Calculated properties

Crystal	Symmetry	Case	Theory	Result
Rb4CuMnF8	I4/mcm	-	PBE+U	volume 18 Å3/atom
In3Ga2AlSb6	Cm	-	GGA-PBE	volume 33 Å3/atom
YInN2	R-3m	at 3 GPa	GGA-PBEsol	lattice constant a 3.390 Å; c-axis lattice parameter 15.86 Å; density 7.314 g cm⁻³; mean nearest-neighbour distance 2.360 Å; shortest center-to-vertex distance in the Y coordination polyhedron 2.365 Å; longest center-to-vertex distance in the Y coordination polyhedron 2.365 Å
TaNbW2As8	Cm	-	GGA-PBEsol	volume 17 Å3/atom